| Compound | Symmetry | System | Theory | Remark | Result |
|---|---|---|---|---|---|
| HfSiO4 | I41/amd | F on O's site, net spin 1 μB at charge 0 and 0 μB at charge -1 | HSE06 hybrid DFT | one charge is never the lowest (negative U); such values missed their lab check | emission width at 0 K (hole capture at charge -1) 0.73 eV |
| hexagonal lanthanum oxide | P-3m1 | substitutional chromium impurity at the lanthanum site (Cr(La)), spin magnetic moments of 2 and 3 μB in charge states +1 and 0, respectively | r2SCAN meta-GGA | the host also self-traps holes; such values missed their lab check | emission width at 0 K (hole capture at charge 0) 0.54 eV |
| InGaZnO4 | P2/m | N on O's site next to Zn on Ga's site, with its cations ordered, on the O site with 2 Ga + 2 Zn neighbours at a mean 1.99 Å, net spin 2 μB at charge +2 and 1 μB at charge +1, in a metastable form at charge +1 | DD-r²SCAN | one charge is never the lowest (negative U); such values missed their lab check | emission width at 0 K (hole capture at charge +1) 0.51 eV |
| 4H-silicon carbide | - | phosphorus–vacancy defect pair (P(Si)–V(C)), Si_h–C_k site pair, total magnetization 1 μ_B (q = 0) and 0 μ_B (q = -1) | HISS | such values missed their lab check | emission width at 0 K (hole capture at charge -1) 0.37 eV |
| bixbyite yttrium oxide | - | substitutional germanium impurity at the yttrium site (Ge(Y)), 6-fold O-coordinated Y site, mean distance 2.28 Å, total magnetic moment 0 μB for q = -1 and 1 μB for q = -2, metastable configuration for q = -1 | DD-r²SCAN | one vibration describes it poorly; the host also self-traps holes; such values missed their lab check | emission width at 0 K (hole capture at charge -2) 0.43 eV |
| α-quartz SiO2 | P3221 | F on O's site next to Mg on Si's site, net spin 1 μB at charge 0 and 0 μB at charge -1 | HISS | such values missed their lab check | emission width at 0 K (electron capture at charge 0) 0.73 eV |
| wurtzite GaN | P63mc | Sn on Ga's site next to interstitial H, net spin 1 μB at charge +1 and 0 μB at charge 0, in a metastable form at charge 0 | HISS | one charge is never the lowest (negative U); such values missed their lab check | emission width at 0 K (hole capture at charge 0) 0.46 eV |
| diamond cubic Si | Fd-3m | Ga on Si's site next to Ga on Si's site, net spin 1 μB at charge -1 and 0 μB at charge -2 | r2SCAN meta-GGA | the pair isn't bound at some charges; such values missed their lab check | emission width at 0 K (hole capture at charge -2) 0.14 eV |
| corundum (aluminum oxide) | - | bismuth replacing aluminum, M_tot = 0 μ_B at q = +2, M_tot = 1 μ_B at q = +1 | HISS | such values missed their lab check | emission width at 0 K (electron capture at charge +2) 0.74 eV; emission width at 0 K (hole capture at charge +1) 0.67 eV |
| ZnTe | F-43m | interstitial H, net spin 0 μB at charge +1 and 1 μB at charge 0 | DD-r²SCAN | one charge is never the lowest (negative U); such values missed their lab check | emission width at 0 K (hole capture at charge 0) 0.23 eV |
| C | Fd-3m | vanadium (V, which isn't a vacancy) on C's site, net spin 0 μB at charge +1 and 1 μB at charge 0 | HSE06 hybrid DFT | such values missed their lab check | emission width at 0 K (electron capture at charge +1) 0.19 eV |
| Si2N2O | Cmc21 | O on N's site, net spin 1 μB at charge 0 and 0 μB at charge -1, in a metastable form at charge -1 | DD-r²SCAN | one charge is never the lowest (negative U); such values missed their lab check | emission width at 0 K (electron capture at charge 0) 0.71 eV; emission width at 0 K (hole capture at charge -1) 0.72 eV |
| wurtzite aluminum nitride | P6₃mc | substitutional chlorine impurity at the nitrogen site (Cl(N)), net spin moment: 1 μB for charge +1, 0 μB for charge 0, metastable defect configuration for charge 0 | HISS | such values missed their lab check | emission width at 0 K (hole capture at charge 0) 0.72 eV |
| rutile tin dioxide | - | substitutional osmium impurity at the tin site (Os(Sn)), net spin moment: 2 μB for charge +2, 3 μB for charge +1, metastable defect configuration for charge +2 | r2SCAN meta-GGA | a lower electronic state was found; such values missed their lab check | emission width at 0 K (electron capture at charge +2) 0.49 eV |
| monoclinic HfO2 | P21/c | Ba on Hf's site next to F on O's site, on the O site with 3 Hf neighbours at a mean 2.08 Å, net spin 1 μB at charge -2 and 0 μB at charge -3 | HSE06 hybrid DFT | it has rearranged away from the named sites; one charge is never the lowest (negative U); the host also self-traps holes; such values missed their lab check | emission width at 0 K (hole capture at charge -3) 0.49 eV |
| beta-gallium oxide | C2/m | zirconium–vacancy defect pair (Zr(Ga)–V(Ga)), at Ga sites with 4 O neighbors (average 1.84 Å) and 4 O neighbors (average 1.84 Å), spin moment 1 μB in the -1 charge state and 0 μB in the -2 charge state, with the -1 charge state in a metastable structure | HISS | it has rearranged away from the named sites; one charge is never the lowest (negative U); such values missed their lab check | emission width at 0 K (electron capture at charge -1) 0.61 eV |